First-principles data

Calculations on HfTi4N5 (Immm) with r2SCAN meta-GGA yield a volume of 10.0 Å³ per atom.
Calculations on ScPb2TaO6 (Pmm2) with LAK yield an electron band mass of 0.36 m₀.